Calculated properties

DFT-r2SCAN predicts that LiYbRhSb (No. 216) has a heat of formation of -0.76 eV/atom. DFT-PBEsol predicts that Ni2AgAl3 (P3m1) has a min. optical phonon freq. at Γ (imag. as negative) of 57.75 cm⁻¹. DFT-PBEsol gives Ti$_2$Nb$_2$CoAl$_7$ (No. 44) a net magnetic moment μ of 0.05 μB/atom. DFT-PBEsol predicts that SmAg₂Ge₂ (I4/mmm, #139) (+2% biaxial (001) strain at constant perpendicular cell length) has a mean nearest-neighbour distance of 2.697 Å, a minimum first-shell distance around Ag of 2.639 Å and a maximum first-shell bond length around silver of 2.639 Å. DFT-r2SCAN predicts that CsNbS$_2$ (No. 187) has a Debye temperature from elastic wave velocities of 342.1 K. AM05 predicts that PtAg$_3$Cu$_4$ (No. 25) (-0.75% biaxial strain in the (010) plane) has a DOS within ~0.2 eV of E$_F$ of 0.247 states/eV per atom. DFT-r2SCAN predicts that Co$_3$Ga$_2$Sn$_2$ (No. 166) has a calculated density of 8.926 g cm⁻³, a mean nearest-neighbour distance of 2.454 Å, a cell length a of 4.246 Å, a cell parameter along the c axis of 19.79 Å and an average of the 7 shortest interatomic distances from the Sn site of 2.595 Å. DFT-r2SCAN predicts that PrVOSe2 (C2/m) (-1.5% biaxial strain in the (001) plane) has a DOS within ~0.2 eV of E$_F$ of 0.261 states/eV per atom, a spin polarization near the Fermi level of 88.41 % and a maximum local spin moment of 1.898 μ_B. PBEsol+SOC predicts that Pt$_6$GaGe (No. 121) (+1.6% biaxial strain in the (001) plane, other dimensions held) has a DOS within ~0.2 eV of E$_F$ of 0.590 states/eV per atom. DFT-HSE06 predicts that RhIn$_2$ (No. 140) has a cell volume per atom of 20.1 Å^3/atom. r2SCAN+D3(BJ) predicts that AuGaSTe (R3m) has a DOS within ~0.2 eV of E$_F$ of 0.196 states/eV per atom and a mean magnitude of the group velocity on the Fermi surface of 3.504 10⁵ m/s. DFT-HSE06 gives LaV2O6 (C2/m) (-1.5% biaxial strain in the (010) plane) a net magnetic moment μ of 0.11 μB/atom. DFT-PBEsol predicts that VMo2C2 (R-3m) has a cell volume per atom of 10.8 Å^3/atom. SCAN gives PbHgS$_2$ (No. 122) (remark: doubtful) a hole effective mass m$_h$* harmonically averaged over directions of 3.468 m_e. HSEsol gives a sheet of Pb4Se3Te (remark: doubtful) a hole effective mass m$_h$* harmonically averaged over directions of 0.124 m_e. DFT-HSE06 predicts that ordered Ge$_{1.5}$Si$_{1.5}$N$_4$ (No. 5) (on the lattice of Sn3Si3N8) (remark: doubtful) has a hole effective mass m$_h$* harmonically averaged over directions of 1.412 m_e. DFT-HSE06 predicts that La$_5$Pb$_2$O$_{12}$ (No. 12) has a DOS within ~0.4 eV of E$_F$ of 0.677 states/eV per atom. DFT (LDA) gives Fe$_5$Al$_3$ (No. 65) (+0.75% uniaxial strain along [001]) a net magnetic moment μ of 0.39 μB/atom. SCAN gives Sn$_5$SSe$_5$Te$_4$ (No. 156) a DOS within ~0.4 eV of E$_F$ of 0.264 states/eV per atom. DFT-PBEsol predicts that Mo$_2$AlCo$_5$ (No. 38) has a heat of formation of -0.11 eV/atom. DFT-PBEsol gives VCo$_7$ (No. 187) (remark: doubtful) a min. optical phonon freq. at Γ (imag. as negative) of 144.7 cm⁻¹. MS0 gives Ru5Pt2Si2Ge2 (P3m1) (at 20 GPa) a DOS within ~0.4 eV of E$_F$ of 0.507 states/eV per atom. HISS gives Cr$_3$Hf$_2$Ta$_3$C$_8$ (No. 10) (+3% uniaxial strain along [001]) a net magnetic moment μ of 0.50 μB/atom. DFT-r2SCAN gives HfTi$_2$N$_3$ (No. 11) a min. optical phonon freq. at Γ (imag. as negative) of 120.6 cm⁻¹.